Computed values

a-SiO2 with a surface OH coverage of 4.1 per nm², reaction O-H* + MoCl5 → O-MoCl4* + HCl at a full inhibitor layer of CF3COOH (bound by CF3COOH + OH* → C2O2F3* + H2O; 3.4 per nm²), less one molecule per cell,, A = 1.45 nm² per cell; optB88-vdW//r²SCAN+rVV10 (remark: not checked against measurements; one patch of a glass that a learned potential made; the slab has a lower form); transition-state energy (relative to the separated reactants): 0.19 eV; activation barrier (from the adsorbed state): 1.08 eV; shift of the transition-state energy by the inhibitor (inhibited less uninhibited surface, each at its best site): 0.81 eV; reaction energy (from the separated reactants to the adsorbed products): -0.14 eV; reaction energy (from the separated reactants to the separated products): -0.19 eV
clean (0001) surface of ruthenium, reaction HfCp(NMe2)3 → C11H22HfN3* + H* (by C-H scission; HfCp(NMe2)3 = (cyclopentadienyl)tris(dimethylamido)hafnium) at a full inhibitor layer of 3-hexyne (bound by hexyne → C6H9* + ½ H2; 3.2 per nm²), A = 1.57 nm² per cell; rev-vdW-DF2//r²SCAN+rVV10 (remark: not checked against measurements); transition-state energy (relative to the separated reactants): 1.27 eV; activation barrier (from the adsorbed state): 2.00 eV; shift of the transition-state energy by the inhibitor (inhibited less uninhibited surface, each at its best site): 3.60 eV
a-Al2O3 with a surface OH coverage of 7.2 per nm², reaction butanal → C4H7O* + H* (as an enolate), A = 1.11 nm² per cell; HSE06-D3(BJ)//r²SCAN+rVV10 (remark: r2SCAN+rVV10 missed its lab check on barriers; one patch of a glass that a learned potential made; the slab has a lower form); transition-state energy (relative to the separated reactants): -0.09 eV
clean (110) surface of tungsten, reaction [C2H5S]* + HfCl4 → Cl* + [C2H5S]HfCl3 at a full inhibitor layer of diethyl disulfide (bound by Et2S2 → 2 C2H5S*; 2.7 per nm²), A = 1.48 nm² per cell; rev-vdW-DF2//r²SCAN+rVV10 (remark: not checked against measurements; from a constrained structure, not a true saddle); transition-state energy (relative to the separated reactants): 0.21 eV; activation barrier (from the adsorbed state): 0.64 eV
amorphous Si3N4 with 4.3 NH2 and 4.3 NH per nm², reaction [C6H5O]* + MoO2Cl2 → Cl* + [C6H5O]MoO2Cl at a full inhibitor layer of phenol (bound by phenol → C6H5O* + H*; 1.7 per nm²), 1.16 nm² cell; rev-vdW-DF2//r²SCAN+rVV10 (remark: not checked against measurements; its edge-sharing tetrahedra may be unusually reactive; one patch of a glass that a learned potential made; the slab has a lower form); transition-state energy (relative to the separated reactants): 0.75 eV; activation barrier (from the adsorbed state): 1.93 eV; reaction energy (from the separated reactants to the adsorbed products): -0.42 eV; reaction energy (from the separated reactants to the separated products): 0.42 eV
a-HfO2 with a surface OH coverage of 6.7 per nm², reaction O-H* + Hf(MeCp)2Me(OMe) → O-Hf(MeCp)2Me* + MeOH (Hf(MeCp)2Me(OMe) = methoxo(methyl)bis(methylcyclopentadienyl)hafnium) at a full inhibitor layer of aniline (bound by aniline + OH* → C6H6N* + H2O; 4.2 per nm²), A = 1.19 nm² per cell; optB88-vdW//r²SCAN+rVV10 (remark: not checked against measurements; a surface atom is drawn up, over an unknown barrier; from a constrained structure, not a true saddle; one patch of a glass that a learned potential made); transition-state energy (relative to the separated reactants): 2.44 eV; activation barrier (from the adsorbed state): 3.45 eV; shift of the transition-state energy by the inhibitor (inhibited less uninhibited surface, each at its best site): 3.20 eV
pristine (100) surface of TiN, reaction ethanedithiol → C2H5S2* + H* (by S-H scission, on the surface's metal atoms; ethanedithiol = 1,2-ethanedithiol), A = 1.16 nm² per cell; optB88-vdW//r²SCAN+rVV10 (remark: r2SCAN+rVV10 missed its lab check on barriers; a structure isn't fully relaxed); transition-state energy (relative to the separated reactants): -0.60 eV